r²SCAN run on YSc4InN6 in Cm finished: CBM effective mass = 0.30 m0
r²SCAN run on MgSc2HfO6 in Imm2 finished: CBM effective mass = 0.95 m0
PBE+D3(BJ) run on Cs2AgGaCl6 in P-3m1, uniaxial [0001] strain of +2.4% finished: CBM effective mass = 0.69 m0
r²SCAN run on h-BN, +2% (0001) biaxial strain, out-of-plane dimension fixed finished: CBM effective mass = 0.54 m0